Calculated properties

AlGaTe3 in P21/m; r2SCAN+D3(BJ); mean distance from the Al site to its 5 nearest neighbours 2.736 Å
BiAlO3 in Cm; DFT-HSE06; mean distance from the Al site to its 5 nearest neighbours 1.865 Å
Ba2Al2O5 in C2/m; DFT-r2SCAN; mean distance from the Al site to its 5 nearest neighbours 1.865 Å